Calculated properties

When LaBrI2 [Cmcm] (biaxially strained by +3% in the (010) plane) is calculated with rVV10, the volume is 38.7 Å³ per atom.

When Sc2GeSb2Te7 [P-3m1] is calculated with r2SCAN+rVV10, the calculated min. direct gap is 0.523 eV.